First-principles data

Sn2Pb13Si [P3m1, #156] by PET-OMat-S (machine-learned potential) => average volume per atom 41.0 Å3/atom
Fe5CoPd2Ni2 [P4/mmm], -2% biaxial strain in the (001) plane by PBEsol+DMFT => largest screened d-shell local moment in the paramagnetic phase 2.546 μB, largest unscreened (instantaneous) d-shell local moment 2.767 μB
RhSiS [P21/c] by PBEsol => density of states within about 0.4 eV of the Fermi energy 0.178 states/eV per atom
Ga4N2AsSb [Pmm2, #25] by PET-OMAD-S (machine-learned potential) => average volume per atom 17.8 Å3/atom
ordered Hf0.5Zr0.5Mo2O8 [C2, #5] by r²SCAN => calculated smallest direct gap 3.354 eV
Y2PdAg [Fm-3m, #225] by HSE06 => E_f -0.68 eV atom⁻¹
Ca8Sn3GeP8 [P1] by vdW-DF (remark: doubtful: it includes the strain energy of another functional's geometry) => E_f -0.90 eV atom⁻¹
Ti2InTe4 [P2/m, #10] by PBEsol => average volume per atom 29.1 Å3/atom
BaAu2Al2 [P4/nmm, #129] by TM => density of states within about 0.2 eV of the Fermi energy 0.615 states/eV per atom
KHSO3 [P-1, #2], in the unit cell of KHSeO3 by HSEsol => calculated band gap 6.30 eV
C4HN5 [P21/c, #14], ε_[100] = +1%, uniaxial by rVV10 => calculated smallest direct gap 3.809 eV
Ca2TaO3 [Immm, #71], under 4 GPa by revTPSS => density of states within about 0.2 eV of the Fermi energy 0.383 states/eV per atom
Ti2SnMoS8 [Pmm2] by rev-vdW-DF2 (remark: doubtful) => imaginary refractive index (589 nm) 1.732
Zr2CoSi2 [C2/m, #12], ε_[001] = -0.75%, uniaxial by SevenNet-0 (machine-learned potential) => average volume per atom 16.1 Å3/atom
LiMg2AlSe4 [I-4, #82] by PBEsol => E_f -1.13 eV atom⁻¹
BaPb3 [R-3m, #166] by r²SCAN => lattice parameter along the a axis 7.420 Å, lattice parameter c 25.80 Å, theoretical density 9.220 g/cm^3, average nearest-neighbor distance 3.384 Å, shortest Pb–neighbor distance in the first coordination shell 3.189 Å, largest Pb–ligand distance in the first coordination shell 4.231 Å; vs experiment: a = 7.287, c = 25.77 Å (hR9), density 9.62 g/cm³ (Mg3In type, single crystal, X-ray density, single-crystal X-ray diffraction)
ScAgSnS4 [Imma, #74] by r2SCAN+D3(BJ)-ATM => E_f -1.12 eV atom⁻¹
Ca2WInO6 [Fm-3m], at 2 GPa by LDA (remark: doubtful: the average over energy may be far from the value at the Fermi level itself, and can even change the other way) => density of states within about 0.2 eV of the Fermi energy 0.704 states/eV per atom
Pt3Cu4 [R3m, #160], biaxially strained by -1.5% in the (10-10) plane by EAM (force field) => strain energy 3.994 meV per atom, average in-plane normal stress (+ tensile, − compressive) -3.343 GPa
ordered MgSe0.5S0.5 [P-4m2, #115], ε_[100] = -3%, uniaxial by mBEEF => calculated band gap 3.82 eV
TaW2SiMo2 [I4/mmm, #139] by PET-OMat-S (machine-learned potential) => minimum optical phonon frequency ω_min at the Γ point (imaginary modes negative) 53.24 cm⁻¹
ordered MoTe1.75Se0.25 [Cm, #8], biaxially strained by -1.2% in the (100) plane by r2SCAN+rVV10 (remark: doubtful) => electron band mass 0.51 m₀
BaLaNSe [Pca21, #29] by HSE06 => theoretical density 5.055 g/cm^3, average nearest-neighbor distance 2.623 Å, lattice parameter along the a axis 6.897 Å, length of lattice vector b 10.73 Å, lattice parameter c 6.556 Å, Se-site bond length averaged over the 4 nearest neighbours 3.233 Å
ordered Ga0.625Al0.375Se0.625S0.375 [P3m1, #156], +1.5% strain along the [1-100] axis, no transverse cell relaxation by r2SCAN+D3(BJ) => strain energy 1.623 meV per atom, axial stress under uniaxial loading (tensile positive) 1.604 GPa